DFT results

* GaN, defect pair of a Ge atom occupying a Ga lattice site and a Cd atom occupying a Ga lattice site (GeGa–CdGa), charge +1, spin 1/2, about C1 symmetry, nucleus: Ga with 4 N at 1.93 to 1.95 Å, 1.95 Å from the atom with the most spin, the higher in isotropic coupling's size of 2 such: DD-PBE0 on HSE06 geometries (remark: the isotropic part lacks core polarization) isotropic hyperfine parameter a(⁶⁹Ga) -79.0 MHz, Ga-69 dipolar hyperfine constant A_dip (A∥ = A_iso + 2A_dip) 1.55 MHz
* beta-Ga2O3 (C2/m), defect pair of a Si atom occupying a Ga lattice site and a Be atom occupying a Ga lattice site (SiGa–BeGa), charge +1, spin 1/2, on the Ga site with 4 O at a mean 1.84 Å and the Ga site with 4 O at a mean 1.84 Å, about Cs symmetry, nucleus: Ga with 4 O at 1.83 to 1.87 Å, 3.37 Å from the atom with the most spin, mean of 2 alike: r2SCAN on HSE06 geometries (remark: the isotropic part lacks core polarization; in a test radical the isotropic part was over 25% off the all-electron value) isotropic hyperfine parameter a(⁶⁹Ga) -6.47 MHz, Ga-69 dipolar hyperfine constant A_dip (A∥ = A_iso + 2A_dip) 0.39 MHz